{"compound": "slab of Ge(111) whose top-layer atoms are each capped with one H", "system": "etch step (*Ge)Si(OH)3 + H2O(g) → *GeH + Si(OH)4(g) (H2O breaking the last Si-Ge back bond), 1.25 nm² cell", "method": "HSE06-D3(BJ)//r2SCAN+rVV10", "remark": "its k-points omit Γ, so the gap may be too wide", "E_LUMO of the reacted slab (E_vac = 0, any gas product removed) [eV]": -3.06}
{"compound": "amorphous InGaZnO4 surface with 6.9 OH groups per square nanometer", "system": "reaction O-H* + Sn(tBu)(NMe2)3 → O-Sn(tBu)(NMe2)2* + HNMe2 (first ligand exchange), 1.16 nm² cell", "method": "HSE06-D3(BJ)//r2SCAN+rVV10", "remark": "one patch of a glass that a learned potential made", "post-reaction slab LUMO (vs. vacuum, any volatile product removed) [eV]": -2.79}